At the detailed balance with unit sticking on r2SCAN+rVV10//rev-vdW-DF2 level, adsorbed CH3CH(CH3)NH2 on Ni–Si-terminated NiSi(010) (lattice constants ordered b < a < c) (remark: the same calculation in rev-vdW-DF2 missed its lab check on binding energies) shows a log10 of the thermal desorption rate constant k_des in s⁻¹ at 200 °C of -0.8, a log10 of the thermal desorption rate constant k_des in s⁻¹ at 300 °C of 2.3 and a log10 of the thermal desorption rate constant k_des in s⁻¹ at 400 °C of 4.4.
According to detailed balance with unit sticking on r2SCAN+rVV10//rev-vdW-DF2, Si-terminated hexagonal MoSi2(10-11) with adsorbed Mo(C6H6)2 (remark: the same calculation in rev-vdW-DF2 missed its lab check on binding energies) has a log10 of the thermal desorption rate constant k_des in s⁻¹ at 200 °C of 2.5, a log10 of the thermal desorption rate constant k_des in s⁻¹ at 300 °C of 4.8 and a log10 of the thermal desorption rate constant k_des in s⁻¹ at 400 °C of 6.5.
According to detailed balance with unit sticking on rev-vdW-DF2, cyclic CH(CH2CH3)CH2CH2CH2CH2 adsorbed on the Mo(110) surface (remark: this method missed its lab check on binding energies) has a log10 of the thermal desorption rate constant k_des in s⁻¹ at 200 °C of 8.5, a log10 of the thermal desorption rate constant k_des in s⁻¹ at 300 °C of 9.9 and a log10 of the thermal desorption rate constant k_des in s⁻¹ at 400 °C of 10.9.
According to detailed balance with unit sticking on optB88-vdW//rev-vdW-DF2, AlCp adsorbed on Al/Ni-terminated NiAl(110) (remark: the same calculation in rev-vdW-DF2 missed its lab check on binding energies) has a log10 of the thermal desorption rate constant k_des in s⁻¹ at 200 °C of -7.3, a log10 of the thermal desorption rate constant k_des in s⁻¹ at 300 °C of -3.2 and a log10 of the thermal desorption rate constant k_des in s⁻¹ at 400 °C of -0.4.
According to detailed balance with unit sticking on optB88-vdW//rev-vdW-DF2, C2H6 on W(110) (remark: the same calculation in rev-vdW-DF2 missed its lab check on binding energies) has a log10 of the thermal desorption rate constant k_des in s⁻¹ at 200 °C of 11.3, a log10 of the thermal desorption rate constant k_des in s⁻¹ at 300 °C of 11.7 and a log10 of the thermal desorption rate constant k_des in s⁻¹ at 400 °C of 12.0.
According to detailed balance with unit sticking on optB88-vdW//rev-vdW-DF2, Al(CH3)ClI adsorbed on Al-terminated γ-TiAl(110) (remark: the same calculation in rev-vdW-DF2 missed its lab check on binding energies; some starts fell apart, so it may be short-lived) has a log10 of the thermal desorption rate constant k_des in s⁻¹ at 200 °C of -1.0, a log10 of the thermal desorption rate constant k_des in s⁻¹ at 300 °C of 2.2 and a log10 of the thermal desorption rate constant k_des in s⁻¹ at 400 °C of 4.4.
According to detailed balance with unit sticking on rev-vdW-DF2, Al(CH3)ClF adsorbed on Al/Ir-terminated IrAl(110) (remark: this method missed its lab check on binding energies) has a log10 of the thermal desorption rate constant k_des in s⁻¹ at 200 °C of -3.3, a log10 of the thermal desorption rate constant k_des in s⁻¹ at 300 °C of 0.3 and a log10 of the thermal desorption rate constant k_des in s⁻¹ at 400 °C of 2.9.
At the detailed balance with unit sticking on rev-vdW-DF2 level, RuOF4 on Ru(0001) (remark: this method missed its lab check on binding energies) shows a log10 of the thermal desorption rate constant k_des in s⁻¹ at 200 °C of -31.1, a log10 of the thermal desorption rate constant k_des in s⁻¹ at 300 °C of -22.7 and a log10 of the thermal desorption rate constant k_des in s⁻¹ at 400 °C of -16.8.
According to detailed balance with unit sticking on rev-vdW-DF2, CH3N(CH3)CH2C(CH3)O on Ni-terminated delta-Ni2Si(100) (axes b < a < c) (remark: this method missed its lab check on binding energies) has a log10 of the thermal desorption rate constant k_des in s⁻¹ at 200 °C of -0.7, a log10 of the thermal desorption rate constant k_des in s⁻¹ at 300 °C of 2.9 and a log10 of the thermal desorption rate constant k_des in s⁻¹ at 400 °C of 5.3.
According to detailed balance with unit sticking on r2SCAN+rVV10//rev-vdW-DF2, TiI4 adsorbed on Si-terminated C54-TiSi2(111) (remark: the same calculation in rev-vdW-DF2 missed its lab check on binding energies; some starts fell apart, so it may be short-lived) has a log10 of the thermal desorption rate constant k_des in s⁻¹ at 200 °C of 2.9, a log10 of the thermal desorption rate constant k_des in s⁻¹ at 300 °C of 5.3 and a log10 of the thermal desorption rate constant k_des in s⁻¹ at 400 °C of 7.0.
At the detailed balance with unit sticking on optB88-vdW//rev-vdW-DF2 level, CF2O on Rh(111) (remark: the same calculation in rev-vdW-DF2 missed its lab check on binding energies) shows a log10 of the thermal desorption rate constant k_des in s⁻¹ at 200 °C of 11.0, a log10 of the thermal desorption rate constant k_des in s⁻¹ at 300 °C of 12.1 and a log10 of the thermal desorption rate constant k_des in s⁻¹ at 400 °C of 12.8.
At the detailed balance with unit sticking on optB88-vdW//rev-vdW-DF2 level, TaF5 on Al-terminated Al3Ta(110) (remark: the same calculation in rev-vdW-DF2 missed its lab check on binding energies) shows a log10 of the thermal desorption rate constant k_des in s⁻¹ at 200 °C of -6.1, a log10 of the thermal desorption rate constant k_des in s⁻¹ at 300 °C of -1.9 and a log10 of the thermal desorption rate constant k_des in s⁻¹ at 400 °C of 1.0.
At the detailed balance with unit sticking on optB88-vdW//rev-vdW-DF2 level, SiI3CH2CHCH2 adsorbate on PtSi(011) with Si termination, indexed with axes b < a < c (remark: the same calculation in rev-vdW-DF2 missed its lab check on binding energies) shows a log10 of the thermal desorption rate constant k_des in s⁻¹ at 200 °C of -1.4, a log10 of the thermal desorption rate constant k_des in s⁻¹ at 300 °C of 2.3 and a log10 of the thermal desorption rate constant k_des in s⁻¹ at 400 °C of 4.9.
At the detailed balance with unit sticking on r2SCAN+rVV10//rev-vdW-DF2 level, HCl on Si-terminated CoSi2(111) (remark: the same calculation in rev-vdW-DF2 missed its lab check on binding energies) shows a log10 of the thermal desorption rate constant k_des in s⁻¹ at 200 °C of 12.0, a log10 of the thermal desorption rate constant k_des in s⁻¹ at 300 °C of 12.3 and a log10 of the thermal desorption rate constant k_des in s⁻¹ at 400 °C of 12.5.
According to detailed balance with unit sticking on RPBE//rev-vdW-DF2, SiCl2 bound to the Si-terminated (210) face of TiSi (unit cell with b < c < a) (remark: the same calculation in rev-vdW-DF2 missed its lab check on binding energies) has a log10 of the thermal desorption rate constant k_des in s⁻¹ at 200 °C of 2.3, a log10 of the thermal desorption rate constant k_des in s⁻¹ at 300 °C of 4.8 and a log10 of the thermal desorption rate constant k_des in s⁻¹ at 400 °C of 6.5.
At the detailed balance with unit sticking on optB88-vdW//rev-vdW-DF2 level, TiBr4 adsorbed on the N/Ti-terminated TiN(100) surface (remark: the same calculation in rev-vdW-DF2 missed its lab check on binding energies) shows a log10 of the thermal desorption rate constant k_des in s⁻¹ at 200 °C of -23.1, a log10 of the thermal desorption rate constant k_des in s⁻¹ at 300 °C of -16.0 and a log10 of the thermal desorption rate constant k_des in s⁻¹ at 400 °C of -11.0.
At the detailed balance with unit sticking on optB88-vdW//rev-vdW-DF2 level, Ir(MeCp)(cod) adsorbed on Ir(111) (cod: 1,5-cyclooctadiene) (remark: the same calculation in rev-vdW-DF2 missed its lab check on binding energies) shows a log10 of the thermal desorption rate constant k_des in s⁻¹ at 200 °C of 3.3, a log10 of the thermal desorption rate constant k_des in s⁻¹ at 300 °C of 5.9 and a log10 of the thermal desorption rate constant k_des in s⁻¹ at 400 °C of 7.6.
According to detailed balance with unit sticking on rev-vdW-DF2, Cu(Me-amd) adsorbed on Cu(111) (Me-amd: N,N'-dimethylacetamidinate) (remark: this method missed its lab check on binding energies) has a log10 of the thermal desorption rate constant k_des in s⁻¹ at 200 °C of -11.3, a log10 of the thermal desorption rate constant k_des in s⁻¹ at 300 °C of -5.9 and a log10 of the thermal desorption rate constant k_des in s⁻¹ at 400 °C of -2.2.
At the detailed balance with unit sticking on rev-vdW-DF2 level, HBr on Si-terminated Mo5Si3(110) (remark: this method missed its lab check on binding energies) shows a log10 of the thermal desorption rate constant k_des in s⁻¹ at 200 °C of 11.2, a log10 of the thermal desorption rate constant k_des in s⁻¹ at 300 °C of 11.7 and a log10 of the thermal desorption rate constant k_des in s⁻¹ at 400 °C of 12.1.
According to detailed balance with unit sticking on optB88-vdW//rev-vdW-DF2, atomic I adsorbed on Al-terminated θ-CuAl2(001) (remark: the same calculation in rev-vdW-DF2 missed its lab check on binding energies) has a log10 of the thermal desorption rate constant k_des in s⁻¹ at 200 °C of -15.9, a log10 of the thermal desorption rate constant k_des in s⁻¹ at 300 °C of -10.7 and a log10 of the thermal desorption rate constant k_des in s⁻¹ at 400 °C of -7.1.
At the detailed balance with unit sticking on r2SCAN+rVV10//rev-vdW-DF2 level, Al(Me-amd)Cl2 adsorbed on Al-terminated RuAl(100) (Me-amd: N,N'-dimethylacetamidinate) (remark: the same calculation in rev-vdW-DF2 missed its lab check on binding energies) shows a log10 of the thermal desorption rate constant k_des in s⁻¹ at 200 °C of -5.1, a log10 of the thermal desorption rate constant k_des in s⁻¹ at 300 °C of -0.7 and a log10 of the thermal desorption rate constant k_des in s⁻¹ at 400 °C of 2.4.
According to detailed balance with unit sticking on r2SCAN+rVV10//rev-vdW-DF2, CH3C(CH2)OH adsorbed on Co(0001) (remark: the same calculation in rev-vdW-DF2 missed its lab check on binding energies) has a log10 of the thermal desorption rate constant k_des in s⁻¹ at 200 °C of 4.1, a log10 of the thermal desorption rate constant k_des in s⁻¹ at 300 °C of 6.5 and a log10 of the thermal desorption rate constant k_des in s⁻¹ at 400 °C of 8.2.